DFT results

* beta-Si3N4 (space group P63/m, #176), nearest-neighbor Al_Si–C_Si pair, charge 0, C1 symmetry: HSE06 at r²SCAN's lattice mean distance from C to 3 N neighbours (for the defect's C) 1.383 Å
* wurtzite AlN (space group P63mc), C on Al's site, charge -1, Cs symmetry: RPBE at r²SCAN's lattice mean distance from C to 3 N neighbours (for the defect's C) 1.580 Å